Simulation summary

Compound; Symmetry; Method; Remark; Structural energy difference relative to the C2/c form [meV/atom]
CsGaTe2; P42/m; HSE06; doubtful: it includes the strain energy of another functional's geometry; 25.04
strontium peroxide (SrO2); Cmcm, orthorhombic; HSE06; -; 38.01
Mg2TaN3; Cmc21, orthorhombic; r2SCAN; -; 51.45